DFT results

Compound; Space group; Case; Functional; Remark; Result; expt.
Al3Ge2; P4/mbm; -; PBE; doubtful; N(E) within ~0.2 eV of EF 0.364 states/eV per atom; -
MgZn2O3; Cm; -1.2% biaxial strain in the (100) plane; PBEsol; -; "length of lattice vector a 11.92 Å; b-axis length 3.222 Å; lattice parameter c 7.561 Å; ρ_calc 4.789 g/cm^3; mean distance to the closest neighbouring atom 1.962 Å; shortest Zn nearest-neighbour distance 1.960 Å"; -
Ru5TiW4; P4/mmm; +2.4% (001) biaxial strain; r2SCAN; doubtful; strain-induced change in total energy 21.42 meV per atom; -
KMgYN2; P-4m2; -; LDA; "doubtful; without LO-TO splitting"; highest phonon wavenumber at q = 0 (without LO–TO splitting) 518 cm-1; -
CdHg4Se5; R3m; -; r²SCAN0; -; theoretical lowest direct band-gap energy E_dir 0.932 eV; -
NbPt2S2Te4; P3m1; +2% (0001) biaxial strain, out-of-plane dimension fixed; PBEsol; -; N(E) within ~0.2 eV of EF 0.597 states/eV per atom; -
In2GaAlO6; P-6m2; +3.6% biaxial strain in the (0001) plane; PBEsol; -; static dielectric constant 13; -
S4SnTi; P-3m1; -; LDA (VWN); doubtful: the gap is so narrow that the bands may be crossed or inverted; theoretical band-gap energy 0.1 eV; -
h-boron nitride; -; uniaxial [1-100] strain of +1%; GW (G0W0 from PBE); -; theoretical band-gap energy 5.0 eV; unstrained BN (hexagonal, P63/mmc): band gap = 6.4 eV (approximate)
KNaO6Ta2; P4/mmm; +2.4% (110) biaxial strain, out-of-plane dimension fixed; PBE; -; "strain-induced change in total energy 19.05 meV per atom; average in-plane stress (tensile positive) 9.710 GPa"; -
Co2Fe3Pd; P4/mmm; keeping the Fe3Co2Ni lattice; PBEsol; -; magnetic moment 2.0 μB/atom; -
KLaO6Ti2; Fm-3m; -; r2SCAN; -; average electron effective mass 0.60 m0; -
BCCr; P-6m2; -; PBEsol; -; "N(E) within ~0.2 eV of EF 0.724 states/eV per atom; mean Fermi velocity ⟨vF⟩ 3.461 10⁵ m/s"; -
LuMn2Sb2; P-3m1; -; PBEsol; -; enthalpy of formation -0.2 eV atom⁻¹; -
NaRb5Se3; P-62m; -; PET-MAD-S 1.6 (machine-learned potential); -; average volume per atom 41 Å^3/atom; -
HfO8Ti2W; Pmmm; -; PBEsol; -; largest on-site spin moment 0.291 μB; -
L12 FeNi3; -; -; PBEsol; -; "N(E) within ~0.2 eV of EF 0.748 states/eV per atom; electron spin polarization in an energy window around EF -58.92 %; largest on-site spin moment 2.844 μB; Drude plasma energy ħω_p averaged over directions 5.933 eV; ρ × λ (directional average) 8.337 10⁻¹⁶ Ω m²"; ordered moment = 2.97 μB (Cu3Au type, for Fe, ordered, neutron diffraction)
Al4Se3S; P3m1; -; LDA; -; direction-averaged hole mass mh (harmonic mean) 0.428 m0; -
Hg2SbCl; R3m; -; PBE; -; average volume per atom 36 Å^3/atom; -
C3NbSi2; P3m1; -1.2% (11-20) biaxial strain; r2SCAN; -; perpendicular strain ε⊥ along the (11-20) normal 0.636 %; -
CuPt-ordered GaP0.5As0.5; R3m; +2.25% (0001) biaxial strain; HSE06@PBE; -; theoretical band-gap energy 1.1 eV; unstrained GaP0.5As0.5 (alloy, F-43m): band gap = 2.05 eV
ordered PtS0.5Se1.5; P2_1/m; -; GFN1-xTB (tight binding); doubtful: it relaxed to a cell whose proportions differ from the given one's by over 8%; average volume per atom 19 Å^3/atom; -
ordered Sn0.25Si0.75; R3m; uniaxial [11-20] strain of +0.5%; PBEsol; -; frequency of the lowest Γ-point optical mode (negative values denote imaginary frequencies) 72.96 cm-1; -
NbO10TaV2; Pm; -; vdW-DF-C09; doubtful; average electron effective mass 1.63 m0; -